Calculations on AlB5P5As (space group Pm) with r2SCAN (remark: doubtful: the gap is so narrow that the bands may be crossed or inverted) yield a theoretical energy band gap of 0.14 eV.
Calculations on cubic lithium calcium cobalt hydride LiCaCoH6 (space group F-43m) with r2SCAN yield an atomic volume of 8.5 Å^3/atom.
With r2SCAN, we obtain for monoclinic HgBiOS (space group C2) (remark: without LO-TO splitting) a highest-frequency Γ mode without LO–TO splitting of 487 1/cm.
Calculations on tetragonal Pd3CuSn2 intermetallic (space group P4/mmm) with HSE06 yield an atomic volume of 16.6 Å^3/atom.
Calculations on monoclinic Nb10CoIr intermetallic (space group C2/m) with rMS-RPBEl yield an electronic density of states near the Fermi level (within about 0.4 eV) of 0.883 states/eV per atom.
Calculations on sphalerite ZnSe (uniaxial strain ε = +2.25% along [110]) with HSE06 yield a theoretical Eg^dir of 2.321 eV. In the lab, unstrained ZnSe (cubic, F-43m) shows a band gap of 2.67 eV (300 K).
Calculations on orthorhombic AuNCO (space group Cmcm) with r2SCAN+D3(BJ) (remark: without LO-TO splitting) yield a highest-frequency Γ mode without LO–TO splitting of 2237 1/cm.
Calculations on hexagonal VPtNi intermetallic (space group P-6m2) with HSE06 yield a theoretical energy band gap of 0.00 eV.
Calculations on monoclinic In4N3As (space group Pm) (with the lattice vectors of In4N3P) with PET-OMat-S (machine-learned potential) yield a lowest Γ-point phonon frequency excluding acoustic modes (imaginary reported as negative) of 49.51 1/cm.
With LDA, we obtain for monoclinic barium silver bismuth telluride BaAgBiTe3 (space group P2_1/m) (remark: doubtful) a harmonic mean of the directional hole effective masses of 0.961 m_e.
With PET-OMat-S (machine-learned potential), we obtain for tetragonal WIr2Ga intermetallic (space group P4/mmm) an atomic volume of 14.7 Å^3/atom.
Calculations on monoclinic GaAlB2N4 (space group Cm) (-2.4% (100) biaxial strain, out-of-plane dimension fixed) with TPSSh yield a theoretical Eg^dir of 4.964 eV.
Calculations on orthorhombic PtNiCu2Al4 intermetallic (space group Pmmm) with r2SCAN yield an electronic density of states near the Fermi level (within about 0.2 eV) of 0.222 states/eV per atom.
Calculations on monoclinic mercury molybdenum oxide HgMoO4 (space group C2/c) (+1.2% (100) biaxial strain) with r2SCAN yield an E(ε) − E(0) of 1.046 meV/atom and an average in-plane stress (σxx + σyy)/2 (tensile > 0) of 0.989 GPa.
Calculations on orthorhombic Pb4Se2STe (space group Cmmm) with GFN1-xTB (tight binding) yield an arithmetic mean of the Voigt and Reuss shear moduli of 49.49 GPa, an E_VRH of 127.8 GPa, a max. Γ phonon freq. (computed cell) of 233.1 1/cm, a Hill-averaged Poisson ratio of 0.291, a polycrystalline longitudinal sound velocity of 4.297 km/s and a transverse acoustic velocity vT in polycrystalline form of 2.332 km/s.
With PBEsol, we obtain for cubic NbRu2Al intermetallic (space group Fm-3m) (+1% (001) biaxial strain) a lowest Γ-point phonon frequency excluding acoustic modes (imaginary reported as negative) of 194.7 1/cm.